Computed values

Compound & Method & Remark & Result \\
\hline
a single Ir adatom on two layers of pseudomorphic Cu on Ir(111) & transition-state theory on PBEsol & not checked against measurements; the adatom is metastable, as it's lower once it enters or rearranges the surface; it's partly embedded in the top layer; the added element's arrangement is assumed; the prefactor is assumed, and may be tenfold off; only a scale, as the barrier is under 3 kT & per-path rate constant for adatom exchange with a surface atom at 25 °C 1.6e+12 s⁻¹; per-path rate constant for adatom exchange with a surface atom at 100 °C 2.6e+12 s⁻¹; per-path rate constant for adatom exchange with a surface atom at 250 °C 5e+12 s⁻¹; per-path rate constant for adatom exchange with a surface atom at 400 °C 7.7e+12 s⁻¹ \\
isolated Ru adatom on W(110) with 25% Ge in the top layer & transition-state theory on r2SCAN+rVV10 & not checked against measurements; the added element's arrangement is assumed; the prefactor is assumed, and may be tenfold off & per-path rate constant for adatom exchange with a surface atom at 25 °C 4.8e+08 s⁻¹; per-path rate constant for adatom exchange with a surface atom at 100 °C 2.6e+09 s⁻¹; per-path rate constant for adatom exchange with a surface atom at 250 °C 1.7e+10 s⁻¹; per-path rate constant for adatom exchange with a surface atom at 400 °C 4.9e+10 s⁻¹ \\
isolated Cu adatom on a pseudomorphic Co monolayer on Ru(0001) & transition-state theory on r2SCAN+rVV10 with PBEsol's prefactor & not checked against measurements; a lower site may have been missed; the added element's arrangement is assumed; the prefactor is assumed, and may be tenfold off & per-path rate constant for adatom exchange with a surface atom at 25 °C 4200 s⁻¹; per-path rate constant for adatom exchange with a surface atom at 100 °C 240000 s⁻¹; per-path rate constant for adatom exchange with a surface atom at 250 °C 2.4e+07 s⁻¹; per-path rate constant for adatom exchange with a surface atom at 400 °C 3.1e+08 s⁻¹ \\
isolated Ru adatom on Mo(110) with 25% Ga in the top layer & transition-state theory on r2SCAN+rVV10 & not checked against measurements; the added element's arrangement is assumed; the prefactor is assumed, and may be tenfold off & per-path rate constant for adatom exchange with a surface atom at 25 °C 0.0013 s⁻¹; per-path rate constant for adatom exchange with a surface atom at 100 °C 1.3 s⁻¹; per-path rate constant for adatom exchange with a surface atom at 250 °C 3800 s⁻¹; per-path rate constant for adatom exchange with a surface atom at 400 °C 320000 s⁻¹ \\
Au/Al(111) (single adatom) & transition-state theory on RPBE with r2SCAN+rVV10's prefactor & the same calculation in r2SCAN+rVV10 missed its lab check on barriers; the prefactor is assumed, and may be tenfold off & per-path rate constant for adatom exchange with a surface atom at 25 °C 660 s⁻¹; per-path rate constant for adatom exchange with a surface atom at 100 °C 49000 s⁻¹; per-path rate constant for adatom exchange with a surface atom at 250 °C 6.8e+06 s⁻¹; per-path rate constant for adatom exchange with a surface atom at 400 °C 1e+08 s⁻¹ \\
isolated Ru adatom on Co(0001) with 25% Ti in the top layer & transition-state theory on r2SCAN+rVV10 with RPBE's prefactor & not checked against measurements; the added element's arrangement is assumed; the prefactor is assumed, and may be tenfold off & per-path rate constant for adatom exchange with a surface atom at 25 °C 1.4e-06 s⁻¹; per-path rate constant for adatom exchange with a surface atom at 100 °C 0.0068 s⁻¹; per-path rate constant for adatom exchange with a surface atom at 250 °C 100 s⁻¹; per-path rate constant for adatom exchange with a surface atom at 400 °C 21000 s⁻¹ \\
isolated Ru adatom on Cu(100) with 25% Si in the top layer & transition-state theory on RPBE with r2SCAN+rVV10's prefactor & not checked against measurements; the adatom is metastable, as it's lower once it enters or rearranges the surface; functionals disagree on its spin; the added element's arrangement is assumed; the prefactor is assumed, and may be tenfold off; only a scale, as the barrier is under 3 kT & per-path rate constant for adatom exchange with a surface atom at 25 °C 6.9e+11 s⁻¹; per-path rate constant for adatom exchange with a surface atom at 100 °C 9.8e+11 s⁻¹; per-path rate constant for adatom exchange with a surface atom at 250 °C 1.5e+12 s⁻¹; per-path rate constant for adatom exchange with a surface atom at 400 °C 1.9e+12 s⁻¹ \\
isolated Mo adatom on Ta(110) with 25% Pb in the top layer & transition-state theory on PBEsol with r2SCAN+rVV10's prefactor & not checked against measurements; the adatom is metastable, as it's lower once it enters or rearranges the surface; the added element's arrangement is assumed; the prefactor is assumed, and may be tenfold off & per-path rate constant for adatom exchange with a surface atom at 25 °C 3.9 s⁻¹; per-path rate constant for adatom exchange with a surface atom at 100 °C 990 s⁻¹; per-path rate constant for adatom exchange with a surface atom at 250 °C 540000 s⁻¹; per-path rate constant for adatom exchange with a surface atom at 400 °C 1.8e+07 s⁻¹ \\
Ir/Rh(100) (single adatom) & transition-state theory on RPBE with r2SCAN+rVV10's prefactor & the same calculation in r2SCAN+rVV10 missed its lab check on barriers; functionals disagree on its spin; the prefactor is assumed, and may be tenfold off & per-path rate constant for adatom exchange with a surface atom at 25 °C 0.034 s⁻¹; per-path rate constant for adatom exchange with a surface atom at 100 °C 20 s⁻¹; per-path rate constant for adatom exchange with a surface atom at 250 °C 29000 s⁻¹; per-path rate constant for adatom exchange with a surface atom at 400 °C 1.7e+06 s⁻¹ \\
Cu/Pd(110) (single adatom) & transition-state theory on PBEsol & the same calculation in r2SCAN+rVV10 missed its lab check on barriers; the prefactor is assumed, and may be tenfold off & per-path rate constant for adatom exchange with a surface atom at 25 °C 270 s⁻¹; per-path rate constant for adatom exchange with a surface atom at 100 °C 27000 s⁻¹; per-path rate constant for adatom exchange with a surface atom at 250 °C 5.3e+06 s⁻¹; per-path rate constant for adatom exchange with a surface atom at 400 °C 9.8e+07 s⁻¹ \\
Ru/Nb(100) (single adatom) & transition-state theory on PBEsol with r2SCAN+rVV10's prefactor & the same calculation in r2SCAN+rVV10 missed its lab check on barriers; the prefactor is assumed, and may be tenfold off & per-path rate constant for adatom exchange with a surface atom at 25 °C 1.7e-16 s⁻¹; per-path rate constant for adatom exchange with a surface atom at 100 °C 8.5e-11 s⁻¹; per-path rate constant for adatom exchange with a surface atom at 250 °C 0.00026 s⁻¹; per-path rate constant for adatom exchange with a surface atom at 400 °C 1.0 s⁻¹ \\
Mo/Mg(0001) (single adatom) & transition-state theory on PBEsol with r2SCAN+rVV10's prefactor & the same calculation in r2SCAN+rVV10 missed its lab check on barriers; the prefactor is assumed, and may be tenfold off; only a scale, as the barrier is under 3 kT & per-path rate constant for adatom exchange with a surface atom at 400 °C 7.7e+10 s⁻¹ \\